First-principles data

The reaction O-H* + Ru(EtCp)2 → O-Ru(EtCp)* + EtCpH (Ru(EtCp)2 = bis(ethylcyclopentadienyl)ruthenium) at a full inhibitor layer of acetic acid (bound by AcOH + OH* → C2H3O2* + H2O; 0.7 per nm²) on methylated a-SiO2 slab modeling SiOCH, bearing 2.8 Si-CH3 groups and 1.4 OH groups per nm² (lateral cell area 1.45 nm², under 10 Pa of gas) was studied in transition-state theory on optB88-vdW//r2SCAN+rVV10 (remark: not checked against measurements; one patch of a glass that a learned potential made; the slab may have a lower form; with estimated vibrations), where its log10(net TOF / s⁻¹) at 150 °C, without competing reactions equals -20.5, its log10(net TOF / s⁻¹) at 250 °C, without competing reactions equals -15.8 and its log10(net TOF / s⁻¹) at 350 °C, without competing reactions equals -12.6.

Within transition-state theory on optB88-vdW//r2SCAN+rVV10, the reaction N-H* + AlHMe2 → N-AlHMe* + CH4 (AlHMe2 = hydridodimethylaluminium) on amorphous Si3N4, surface groups: 4.3 NH2/nm² + 4.3 NH/nm² (lateral cell area 1.16 nm², under 10 Pa of gas) (remark: r2SCAN+rVV10 missed its lab check on sticking probabilities; a higher saddle may lie on the way; its edge-sharing tetrahedra may be unusually reactive; one patch of a glass that a learned potential made; the slab has a lower form; with estimated vibrations) is found to have a log10(net TOF / s⁻¹) at 150 °C, without competing reactions of -0.1, a log10(net TOF / s⁻¹) at 250 °C, without competing reactions of 2.4, a log10(net TOF / s⁻¹) at 350 °C, without competing reactions of 3.5 and a log10(net TOF / s⁻¹) at 450 °C, without competing reactions of 2.9.

The reaction [C5H7O2]* + Ru(tmm)(CO)3 → [C5H7O2]Ru(tmm)(CO)2* + CO (Ru(tmm)(CO)3 = tricarbonyl(trimethylenemethane)ruthenium) at a full inhibitor layer of acetylacetone (enol) (bound by Hacac + OH* → C5H7O2* + H2O; 3.6 per nm²), less one molecule per cell, on a-Al2O3 with a surface OH coverage of 7.2 per nm² (lateral cell area 1.11 nm², under 10 Pa of gas) was studied in transition-state theory on r2SCAN+rVV10 (remark: not checked against measurements; an unconfirmed saddle; one patch of a glass that a learned potential made; the slab has a lower form; with estimated vibrations), where its log10(net TOF / s⁻¹) at 150 °C, without competing reactions equals -19.4, its log10(net TOF / s⁻¹) at 250 °C, without competing reactions equals -16.0 and its log10(net TOF / s⁻¹) at 350 °C, without competing reactions equals -13.7.

Within transition-state theory on rev-vdW-DF2//r2SCAN+rVV10, the reaction O-H* + MoO2Cl2 → O-MoOCl2(OH)* at a full inhibitor layer of aniline (bound by aniline + OH* → C6H6N* + H2O; 3.9 per nm²), less one molecule per cell, on a-Ta2O5 with a surface OH coverage of 4.7 per nm² (lateral cell area 1.27 nm², under 10 Pa of gas) (remark: not checked against measurements; an unconfirmed saddle; one patch of a glass that a learned potential made; the product can fall back, so it assumes a further step that takes 1 s; the slab has a lower form; with estimated vibrations) is found to have a log10(net TOF / s⁻¹) at 250 °C, without competing reactions of -8.8, a log10(net TOF / s⁻¹) at 400 °C, without competing reactions of -10.0 and a log10(net TOF / s⁻¹) at 550 °C, without competing reactions of -10.6.

The reaction [C4H7O]* + Mo(NtBu)2(NMe2)2 → NMe2* + [C4H7O]Mo(NtBu)2(NMe2)* (Mo(NtBu)2(NMe2)2 = bis(tert-butylimido)bis(dimethylamido)molybdenum) at a full inhibitor layer of butanal (bound by butanal → C4H7O* + ½ H2; 5.6 per nm²), less one molecule per cell, on clean (100) surface of TiN (lateral cell area 1.78 nm², under 10 Pa of gas) was studied in transition-state theory on optB88-vdW//r2SCAN+rVV10 (remark: not checked against measurements; a product has no bond to the surface, and might desorb; an unconfirmed saddle; other bonds change too; with estimated vibrations), where its log10(net TOF / s⁻¹) at 150 °C, without competing reactions equals -22.2, its log10(net TOF / s⁻¹) at 250 °C, without competing reactions equals -19.4 and its log10(net TOF / s⁻¹) at 350 °C, without competing reactions equals -17.4.

The reaction O-H* + HfCpCl3 → O-HfCl3* + CpH (HfCpCl3 = trichloro(cyclopentadienyl)hafnium) at a full inhibitor layer of bis(dimethylamino)dimethylsilane (bound by SiMe2(NMe2)2 + H* → SiC4H12N* + C2H7N; 1.7 per nm²), less one molecule per cell, on a-HfO2 with a surface OH coverage of 6.7 per nm² (lateral cell area 1.19 nm², under 10 Pa of gas) was studied in transition-state theory on optB88-vdW//r2SCAN+rVV10 (remark: not checked against measurements; a higher saddle may lie on the way; an unconfirmed saddle; includes a rearrangement of the surface; one patch of a glass that a learned potential made; other bonds change too; with estimated vibrations), where its log10(net TOF / s⁻¹) at 150 °C, without competing reactions equals 4.1, its log10(net TOF / s⁻¹) at 250 °C, without competing reactions equals 4.0 and its log10(net TOF / s⁻¹) at 350 °C, without competing reactions equals 3.5.

Within transition-state theory on r2SCAN+rVV10, the reaction [C6H6N]* + Ru(PhEt)(Et-chd) → [C6H6N]Ru(PhEt)* + Et-chd (Ru(PhEt)(Et-chd) = (1-ethyl-1,4-cyclohexadiene)(ethylbenzene)ruthenium) at a full inhibitor layer of aniline (bound by aniline → C6H6N* + ½ H2; 1.9 per nm²) on bare Ru(0001) (1.57 nm² cell, gas at 10 Pa) (remark: not checked against measurements; a spectator ligand has slipped on or left its metal; from a constrained structure, not a true saddle; the true top may be higher; with estimated vibrations) is found to have a log10(net TOF / s⁻¹) at 150 °C, without competing reactions of -5.0, a log10(net TOF / s⁻¹) at 250 °C, without competing reactions of -4.1 and a log10(net TOF / s⁻¹) at 350 °C, without competing reactions of -3.4.

Within transition-state theory on rev-vdW-DF2//r2SCAN+rVV10, the reaction Hf(OiPr)4 → C12H27HfO4* + H* (by C-H scission; Hf(OiPr)4 = tetraisopropoxohafnium) at a full inhibitor layer of bis(dimethylamino)dimethylsilane (bound by SiMe2(NMe2)2 → SiC4H12N* + C2H6N*; 1.3 per nm²) on clean W(110) surface (lateral cell area 1.48 nm², under 10 Pa of gas) (remark: not checked against measurements; an unconfirmed saddle; assumes that the H is carried off; the inhibitors move aside, over an unknown barrier; with estimated vibrations) is found to have a log10(net TOF / s⁻¹) at 150 °C, without competing reactions of -12.8, a log10(net TOF / s⁻¹) at 250 °C, without competing reactions of -11.6 and a log10(net TOF / s⁻¹) at 350 °C, without competing reactions of -10.8.

The reaction [C5H4N]* + HfCl4 → Cl* + [C5H4N]HfCl3* at a full inhibitor layer of pyridine (bound by pyridine → C5H4N* + ½ H2; 4.7 per nm²), less one molecule per cell, on clean Cu(111) surface (lateral cell area 1.48 nm², under 10 Pa of gas) was studied in transition-state theory on rev-vdW-DF2//r2SCAN+rVV10 (remark: not checked against measurements; from a constrained structure, not a true saddle; the product can fall back, so it assumes a further step that takes 1 s; with estimated vibrations), where its log10(net TOF / s⁻¹) at 150 °C, without competing reactions equals -15.7, its log10(net TOF / s⁻¹) at 250 °C, without competing reactions equals -15.0 and its log10(net TOF / s⁻¹) at 350 °C, without competing reactions equals -14.5.

Within transition-state theory on r2SCAN+rVV10, the reaction GaCl3 → GaCl2* + Cl* at a full inhibitor layer of (dimethylamino)trimethylsilane (bound by SiMe3(NMe2) → SiC5H14N* + ½ H2; 2.0 per nm²) on clean Mo(110) surface (lateral cell area 1.54 nm², under 10 Pa of gas) (remark: not checked against measurements; a lower path may exist; from a constrained structure, not a true saddle; other bonds change too; the inhibitors move aside, over an unknown barrier; the top may be a constrained point on the way into the layer; with estimated vibrations) is found to have a log10(net TOF / s⁻¹) at 150 °C, without competing reactions of -9.9, a log10(net TOF / s⁻¹) at 250 °C, without competing reactions of -5.4 and a log10(net TOF / s⁻¹) at 350 °C, without competing reactions of -2.4.